crystal; symmetry; system; theory; single-axis r.m.s. atomic displacement √⟨u²⟩ of In at T = 298 K (r2SCAN meta-GGA) [Å]
ZnInGaO4; R3m; -; r²SCAN, harmonic; 0.0671
CaNiIn2; Cmcm; element: In; r²SCAN, harmonic; 0.094